First-principles data

crystal; space group; method; shear modulus of elasticity [GPa]; modulus of elasticity in tension [GPa]
MnFe3O4; No. 2; r2SCAN+U; 58; 156
InAl3As4; No. 31; r2SCAN+rVV10; 39; 99
Zr2Nb3In; No. 123; DFT-r2SCAN; 27; 74
Ti4ON3; Pm-3m; DFT-r2SCAN; 177; 440